Calculated properties

formula; case; functional; remark; result
amorphous InGaZnO4 of low density (5.24 g/cm³); "O atom (bonded to 1 In, 1 Ga and 1 Zn; 3.13 Å from the defect) at an O vacancy with one H 2.8 Å away (charge -1; as H on metal; the missing O was bonded to 2 Ga and 2 Zn; the metals nearest to the vacant site are Ga at 1.5 Å, Ga at 1.6 Å, Zn at 2.5 Å, Zn at 2.8 Å and Ga at 3.6 Å)"; r2SCAN; "such values missed their lab check; a learned potential made the glass; metals trap two of the electrons, and in HSE06 such forms are almost never as stable as charge +1"; "oxygen-17 quadrupolar coupling C_Q -5.56 MHz; ηQ 0.75"
amorphous 4:1:1 indium-gallium-zinc oxide; "O atom (bonded to 4 In; 2.74 Å from the defect) at an O vacancy with one H 4.1 Å away (charge -1; as H on metal; the missing O was bonded to 3 In and 1 Ga; the metals nearest to the vacant site are In at 1.6 Å, In at 1.7 Å, In at 2.5 Å, In at 3.3 Å and In at 3.4 Å)"; LAK on r2SCAN geometries; "such values missed their lab check; a learned potential made the glass; it may ionize in a larger cell; metals trap two of the electrons, and in HSE06 such forms are almost never as stable as charge +1"; oxygen-17 quadrupolar coupling C_Q -2.71 MHz
indium gallium oxide (amorphous, 3 In per 1 Ga); O atom (bonded to 2 In and 1 Ga at 1.82 to 2.17 Å) (the lower in coupling of 2 such), quenched structure 6, no defects; r2SCAN; "such values missed their lab check; a learned potential made the glass"; "oxygen-17 quadrupolar coupling C_Q 4.47 MHz; ηQ 0.73"
indium gallium oxide (amorphous, 2 In per 1 Ga); "O atom (bonded to 2 In and 2 Ga; 3.01 Å from the defect) at interstitial H (charge -1; as a hydroxyl; nearest metals Ga at 2.4 Å, In at 2.5 Å, In at 2.7 Å, In at 2.7 Å and In at 2.8 Å)"; LAK on r2SCAN geometries; "such values missed their lab check; a learned potential made the glass; metals trap two of the electrons, and in HSE06 such forms are almost never as stable as charge +1"; oxygen-17 quadrupolar coupling C_Q 2.42 MHz
amorphous In-Ga-Zn oxide (In:Ga:Zn = 1:4:1); "O atom (bonded to 1 In and 2 Ga; 2.71 Å from the defect) at interstitial H (charge -1; as H on metal; nearest metals In at 1.8 Å, In at 3.0 Å, Ga at 3.1 Å, Ga at 3.2 Å and Ga at 3.2 Å)"; r2SCAN; "such values missed their lab check; a learned potential made the glass; usually not the lowest form at this charge; includes a lasting rearrangement of the glass"; "oxygen-17 quadrupolar coupling C_Q 6.54 MHz; ηQ 0.60"
gallium zinc oxide (amorphous, 5 Ga per 1 Zn); "O atom (bonded to 3 Ga; 3.89 Å from the defect) at an O vacancy with one H 2.4 Å away (charge -1; as H on metal; the missing O was bonded to 2 Ga and 1 Zn; the metals nearest to the vacant site are Ga at 1.5 Å, Zn at 1.7 Å, Ga at 2.1 Å, Ga at 2.6 Å and Ga at 2.9 Å)"; LAK on r2SCAN geometries; "such values missed their lab check; a learned potential made the glass; metals trap two of the electrons"; oxygen-17 quadrupolar coupling C_Q 5.20 MHz
amorphous 2:1:2 indium-gallium-zinc oxide; "O atom (of a hydroxyl; neighbours In at 2.06 Å (which has 6 O), In at 2.12 Å (6 O); H at 0.999 Å; 1.0 Å from the defect) at interstitial H (charge -1; as a hydroxyl; nearest metals Zn at 2.6 Å, In at 2.6 Å, In at 2.9 Å, In at 2.9 Å and In at 3.0 Å)"; HSE06 on r2SCAN geometries; "such values missed their lab check; a learned potential made the glass; it may ionize in a larger cell; metals trap two of the electrons, and in HSE06 such forms are almost never as stable as charge +1; the sign means little, as η is near 1"; "oxygen-17 quadrupolar coupling C_Q 5.64 MHz; ηQ 0.81"
amorphous 2:1:3 indium-gallium-zinc oxide; O atom (bonded to 2 Ga and 1 Zn at 1.84 to 1.93 Å), quenched structure 3, no defects; HSE06 on r2SCAN geometries; "such values missed their lab check; a learned potential made the glass"; oxygen-17 quadrupolar coupling C_Q 6.03 MHz